Computed values

AlBP₂ (space group P4̄m2, tetragonal), +1% (001) biaxial strain by hybrid DFT (HSE06) -> theoretical energy gap 1.55 eV
TaNbAs2O10 (space group Amm2), on the lattice of TaNbV2O10 by hybrid DFT (HSE06) -> theoretical energy gap 4.69 eV
V3S2 (space group I4/mmm), at 3 GPa by HSE06+D3(BJ) -> theoretical energy gap 0.00 eV
InB3Sb2As2 (space group Amm2), -4.5% biaxial strain in the (001) plane, other dimensions held by TM (remark: doubtful: it relaxed to a cell whose proportions differ from the given one's by over 8%) -> theoretical energy gap 0.00 eV
Ba2Ga4TeSe7 (space group Pm) by hybrid DFT (HSE06) -> theoretical energy gap 2.44 eV
Cd₅Be₃Se₄Te₄ (space group R3m, rhombohedral) by hybrid DFT (HSE06) -> theoretical energy gap 1.06 eV
Cs2TiSe3 (space group Cmcm) by TASK -> theoretical energy gap 1.68 eV
Al₂BPAs₂ (space group P3m1, trigonal), under 6 GPa by hybrid DFT (HSE06) -> theoretical energy gap 1.27 eV